Computed values

Task: estimate the vdW-DF2 result for cubic ScRhPtZn(110) surface (F-43m, cubic) (8.8 Å thin film) (remark: doubtful: it includes the strain energy of another functional's geometry).
Answer: surface energy per unit area 0.97 J m⁻²

Task: estimate the vdW-DF3-opt1 result for monoclinic Sc2Cu2Zn3(100) surface (C2/m, monoclinic) (4.2 Å thin film) (remark: doubtful: it includes the strain energy of another functional's geometry).
Answer: surface energy per unit area 1.53 J m⁻²

Q: What does GGA-PBEsol give for cubic HoTl3(111) surface (Pm-3m, cubic) (8.1 Å thin film)?
A: The surface energy per unit area is 0.61 J m⁻².

Q: What does r²SCAN+SOC give for the (001) surface of VW4Si10 (Fmmm) (11.3 Å film) (remark: doubtful: it includes the strain energy of another functional's geometry)?
A: The surface energy per unit area is 2.43 J m⁻².

Q: What does r²SCAN+D4 give for monoclinic La6SbBi5(010) surface (C2/m, monoclinic) (6.9 Å thin film) (remark: doubtful: it includes the strain energy of another functional's geometry)?
A: The surface energy per unit area is 1.07 J m⁻².

Q: What does HISS give for tetragonal Pb3Sn2SeTe4(100) surface (I4/mmm, tetragonal) (4.5 Å thin film) (remark: doubtful: it includes the strain energy of another functional's geometry)?
A: The surface energy per unit area is 0.16 J m⁻².

Task: estimate the PET-OMat-S (machine-learned potential) result for orthorhombic Ti2ZnN(001) surface (Cmcm, orthorhombic) (8.3 Å thin film).
Answer: surface energy per unit area 1.66 J m⁻²

Q: What does rev-vdW-DF2 give for monoclinic CdHgSe2(010) surface (Cm, monoclinic) (8.7 Å thin film) (remark: doubtful: it includes the strain energy of another functional's geometry)?
A: The surface energy per unit area is 0.33 J m⁻².

Q: What does r²SCAN+D3(BJ)-ATM give for the (001) surface of Al2O3 (P21/c) (5.0 Å film)?
A: The surface energy per unit area is 1.16 J m⁻².
Experimentally, Al2O3 (phase not stated) has a mean surface energy of 0.905 J/m² (face).

Q: What does r²SCAN give for hexagonal Y3RuGa3Ge2(10-10) surface (P-62m, hexagonal) (17.9 Å thin film)?
A: The surface energy per unit area is 1.27 J m⁻².

Q: What does HSE03+SOC give for tetragonal LaRuGe3(100) surface (I4mm, tetragonal) (8.8 Å thin film) (remark: doubtful: it includes the strain energy of another functional's geometry)?
A: The surface energy per unit area is 1.20 J m⁻².

Q: What does r²SCAN give for orthorhombic TaAsTe(100) surface (Immm, orthorhombic) (3.6 Å thin film)?
A: The surface energy per unit area is 0.89 J m⁻².

Task: estimate the r²SCAN+rVV10 result for orthorhombic NiSi(010) surface (Pmmn, orthorhombic) (9.8 Å thin film) (remark: doubtful: it includes the strain energy of another functional's geometry).
Answer: surface energy per unit area 2.07 J m⁻²

Q: What does LDA give for tetragonal Rh2MoO6(001) surface (P42/mnm, tetragonal) (18.0 Å thin film) (remark: doubtful: it includes the strain energy of another functional's geometry)?
A: The surface energy per unit area is 1.93 J m⁻².

Q: What does EAM (force field) give for tetragonal Co4Ni5(001) surface (I4/mmm, tetragonal) (6.9 Å thin film)?
A: The surface energy per unit area is 1.97 J m⁻².

Task: estimate the PET-MAD-S 1.6 (machine-learned potential) result for the (110) surface of Pt5Ag (P4/mmm) (7.8 Å film).
Answer: surface energy per unit area 1.79 J m⁻²

Task: estimate the r²SCAN result for trigonal TiNb3C2As2(11-20) surface (P3m1, trigonal) (4.9 Å thin film).
Answer: surface energy per unit area 2.28 J m⁻²

Q: What does r²SCAN give for tetragonal PdPtGe(100) surface (I-4m2, tetragonal) (9.9 Å thin film)?
A: The surface energy per unit area is 1.29 J m⁻².

Q: What does HSE give for orthorhombic Ir3B2(010) surface (Fdd2, orthorhombic) (9.0 Å thin film) (remark: doubtful: it includes the strain energy of another functional's geometry)?
A: The surface energy per unit area is 2.90 J m⁻².

Q: What does r²SCAN+SOC give for rhombohedral TaVMoC2(11-20) surface (R3m, rhombohedral) (7.6 Å thin film)?
A: The surface energy per unit area is 3.20 J m⁻².

Task: estimate the MACE-MPA-0 (machine-learned potential) result for rhombohedral HfTiNi2Si2(11-20) surface (R3m, rhombohedral) (4.0 Å thin film).
Answer: surface energy per unit area 1.99 J m⁻²

Q: What does r²SCAN+SOC give for the (010) surface of Ta3Mo (Immm) (9.2 Å film) (remark: doubtful: it includes the strain energy of another functional's geometry)?
A: The surface energy per unit area is 2.72 J m⁻².

Q: What does GGA-PBEsol give for hexagonal LiSrP(11-20) surface (P-6m2, hexagonal) (6.4 Å thin film)?
A: The surface energy per unit area is 0.99 J m⁻².

Q: What does GGA-PBEsol give for hexagonal SrPtZn(11-20) surface (P-6m2, hexagonal) (6.5 Å thin film)?
A: The surface energy per unit area is 0.99 J m⁻².

Q: What does SevenNet-0 (machine-learned potential) give for the (001) surface of NiAl3 (Pnma) (9.6 Å film)?
A: The surface energy per unit area is 0.65 J m⁻².

Q: What does PET-MAD-S 1.6 (machine-learned potential) give for tetragonal TaMo8(110) surface (I4/mmm, tetragonal) (20.0 Å thin film)?
A: The surface energy per unit area is 2.97 J m⁻².

Q: What does LDA give for monoclinic Tl5Cl3Br2(010) surface (C2/m, monoclinic) (6.6 Å thin film) (remark: doubtful: it includes the strain energy of another functional's geometry)?
A: The surface energy per unit area is 0.29 J m⁻².

Task: estimate the GGA-PBEsol result for tetragonal CrN(100) surface (I4/m, tetragonal) (11.2 Å thin film).
Answer: surface energy per unit area 1.51 J m⁻²

Task: estimate the HISS result for the (10-10) surface of BaTlSb (P63mc) (12.6 Å film) (remark: doubtful: it includes the strain energy of another functional's geometry).
Answer: surface energy per unit area 0.67 J m⁻²

Q: What does MACE-MPA-0 (machine-learned potential) give for rhombohedral SrMgPd4Sn2(11-20) surface (R-3m, rhombohedral) (9.0 Å thin film)?
A: The surface energy per unit area is 0.80 J m⁻².

Task: estimate the r²SCAN result for cubic Ba2CaSeO6(110) surface (Fm-3m, cubic) (8.7 Å thin film).
Answer: surface energy per unit area 1.34 J m⁻²

Q: What does LDA give for tetragonal AgAl3(100) surface (P4/nmm, tetragonal) (7.2 Å thin film) (remark: doubtful: it includes the strain energy of another functional's geometry)?
A: The surface energy per unit area is 1.14 J m⁻².